Simulation summary

Crystal	Space group	Theory	Result
A15 V3Ir	Pm-3n	r2SCAN	mass per unit volume 10.65 g/cm3; E_hull (compound itself excluded from the hull) -146 meV atom⁻¹; cohesive energy of the solid 5.85 eV/atom; DOS(EF) 0.45 per eV per atom
Fe₂BrF₅	Cmmm, #65	r2SCAN+rVV10	mass per unit volume 3.33 g/cm3; E_hull (compound itself excluded from the hull) 39 meV atom⁻¹; cohesive energy of the solid 4.25 eV/atom
Ti₃W₂B₁₀	R3̄m, #166	PBE	mass per unit volume 7.78 g/cm3; E_hull (compound itself excluded from the hull) -9 meV atom⁻¹; cohesive energy of the solid 7.13 eV/atom; DOS(EF) 0.23 per eV per atom
Li₃Al₂H₈(BH₄)	C2, #5	r2SCAN	mass per unit volume 0.81 g/cm3; E_hull (compound itself excluded from the hull) 43 meV atom⁻¹; cohesive energy of the solid 2.80 eV/atom